First-principles data

P6₃/mmc MoSe₂ (0001)/F-43m InAs (111)A
functional: r²SCAN+rVV10 with HSE06 band edges
valence offset (film less substrate): -0.84 eV
conduction offset (film less substrate): 0.27 eV

amorphous Hf₀.₇Si₀.₃O₁.₇₁N₀.₁₉/4H-SiC interface
functional: r²SCAN with hybrid band edges
remark: a learned potential made the glass; this method failed a lab check: barrier for electrons
electron barrier: 1.218 eV

Y₃Si₅ on top of Si (111), with segregated Ga
functional: r²SCAN with HSE06 band edges
remark: this method failed its lab check
electron barrier: 0.71 eV
hole barrier: 0.41 eV

Fm-3m PrH₂ (111) deposited on Cmcm AgCuS (100)
functional: r²SCAN+rVV10
shortest distance across: 1.72 Å
interface dipole: -1.93 eV

Pbca HfO2(010) on C2/c LuNbO4(010)
functional: r²SCAN+rVV10
work of separation: 2.82 J/m²
shortest distance across: 2.12 Å
interface dipole: 0.32 eV

Sb (0001) in contact with rutile-type SnO₂ (100)
functional: r²SCAN+rVV10
spacing: 2.33 Å

Si₀.₅Ge₀.₅/Ge(001) heterojunction with an interfacial Ge or Si atom replaced by Ga, areal density 0.78 × 10¹⁴ cm⁻²
functional: r2SCAN meta-GGA
remark: the alloy is an ordered stand-in
segregation energy (from the interior of Ge): 0.03 eV
segregation energy (from the interior of Si0.5Ge0.5): -0.16 eV

F-43m CuBr (110)/P-4m2 AlInP₂ (100) [zincblende (110)]
functional: r²SCAN+rVV10 with HSE06 band edges
remark: not checked against measurements
valence offset (film less substrate): -0.23 eV
conduction offset (film less substrate): -0.23 eV